When a Cl atom (in Cl3Zr; bonded to Zr; accepting an H bond from O; one of 3 alike) of the adsorbed product of the step O-H* + ZrCl4 → O-ZrCl3* + HCl on anatase TiO2(001) hydroxylated to 4.7 terminal OH groups/nm² (surface coverage 0.78 nm⁻²) is calculated with r2SCAN+rVV10 (remark: the real surface's full reconstruction is left out; the product may have lower forms), the Cl–Zr bond length is 2.44 angstrom, the H-to-acceptor distance in the hydrogen bond received from oxygen is 2.27 angstrom and the height relative to the topmost heavy atom of the surface before adsorption is 2.5 angstrom.